| Compound | Symmetry | System | Functional | Remark | Net spin on all the Li atoms [electrons] | Net spin on all the O atoms [electrons] | Net spin on all the Si atoms [electrons] |
|---|---|---|---|---|---|---|---|
| α-quartz SiO2 | P3221 | vacancy of Si next to interstitial Li, charge -2, spin 1/2, about C1 symmetry | r2SCAN on HSE06 geometries | HSE06, which gave the structure, may spread the hole too far | -0.01 | 0.99 | 0.01 |